First-principles data

AlMe2Cl adsorbed on bare anatase TiO2(001), molecularly adsorbed at 0.78 per nm²
functional: RPBE-D3//r2SCAN+rVV10
remark: not checked against measurements; the real surface's reconstruction is left out; at best metastable, as a reacted form is lower in r2SCAN+rVV10
adsorption energy relative to half a free dimethylaluminium chloride molecule, [AlMe2Cl]2: -1.73 eV